DFT results

| Formula | Space group | System | Theory | Result |
|---|---|---|---|---|
| chromium diboride | Cmmm, No. 65 | spins up-up-down-down | DFT-LDA | net magnetization 0.00 μB/atom |
| NaLi2AcP2 | P-3m1 | +1.6% uniaxial strain along [0001], other dimensions held | r2SCAN meta-GGA | threshold energy for strong absorption (10 per micrometer) 1.821 eV; R(589 nm) 32.16 %; refractive index at 589 nm 3.446; absorption index k at 589 nm 0.742; refractive index at 193 nm 1.328; absorption index k at 193 nm 2.404 |